First-principles data

WC gives N6NbTa5 in R3, No. 146 a density of states within about 0.4 eV of the Fermi level of 0.260 states/eV per atom.

AM05 gives HfN6Zr5 in C2/m, No. 12 a density of states within about 0.4 eV of the Fermi level of 0.304 states/eV per atom.

DFT (LDA) gives WTi3O8 in C2/m (+2.25% biaxial strain in the (010) plane, other dimensions held) a density of states within about 0.4 eV of the Fermi level of 0.479 states/eV per atom and a largest spin moment on one atom of 0.000 μB.

DFT-PBE gives CGe8Si7 in Cm, No. 8 (-2.4% uniaxial strain parallel to [001]) a density of states within about 0.4 eV of the Fermi level of 0.078 states/eV per atom.